Task: estimate the PBEsol result for CrMoN2 (P-3m1).
Answer: density of states within about 0.2 eV of the Fermi level 0.646 states/eV per atom and mean Fermi velocity 4.538 10⁵ m/s

Task: estimate the PBE result for titanium orthosilicate (Cmmm).
Answer: energy of formation -2.8 eV per atom